Calculated properties

the Bethe-Salpeter equation (on r2SCAN's bands) gives monoclinic NaZn2Cr2O10H3 (C2/m) a lowest singlet exciton binding energy from the Bethe–Salpeter equation of 1.585 eV, an energy of the first bright exciton relative to the lowest singlet exciton of 420 meV, an offset above S1 of the lowest singlet exciton that is not optically dark of 17 meV, a total oscillator strength per unit volume of the lowest-energy bright exciton of 0.34 per nm³, a lowest bright exciton oscillator strength for optimally polarised light of 1.0 per nm³ and an energy of the lowest singlet exciton relative to the lowest triplet of 396.9 meV.

the Bethe-Salpeter equation (on r2SCAN's bands) predicts that triclinic C16H20B2N2 (P-1) has a lowest singlet exciton binding energy from the Bethe–Salpeter equation of 0.852 eV, an energy of the lowest singlet exciton relative to the lowest triplet of 1737.8 meV, a lowest bright exciton oscillator strength for optimally polarised light of 3.9 per nm³, a total oscillator strength per unit volume of the lowest-energy bright exciton of 1.31 per nm³, an offset above S1 of the lowest singlet exciton that is not optically dark of 0.000 meV and an energy of the first bright exciton relative to the lowest singlet exciton of 0.000 meV.

the Bethe-Salpeter equation (on r2SCAN's bands) predicts that Na2CaNb4O8 (P2/c) has a lowest singlet exciton binding energy from the Bethe–Salpeter equation of 0.189 eV.

the Bethe-Salpeter equation (on r2SCAN's bands) gives Rb12Th6P2Se17 (P1) a lowest singlet exciton binding energy from the Bethe–Salpeter equation of 0.952 eV and an energy of the lowest singlet exciton relative to the lowest triplet of 421.7 meV.